{"compound": "thermal ALD of rhodium on Rh(211) with [RhCl(CO)2]2 as the precursor and O2 as the co-reactant", "system": "doses: 10 Pa for 2 s then 100 Pa for 10 s, with 5 s purges", "method": "a mean-field microkinetic model on optB88-vdW//rev-vdW-DF2 (worse than guessing on published processes)", "remark": "this model missed its lab check; every site acts as a step edge in the model; the model has no sink for the precursor's carbon, so any that stays limits growth; saturation is unsure, as dense layers rebuild the surface; no growth of Rh, with solid RhO2 favoured; that may be false, as this functional puts deposition too far uphill", "net GPC (Rh, 200 °C) [atoms/nm²]": 0.00}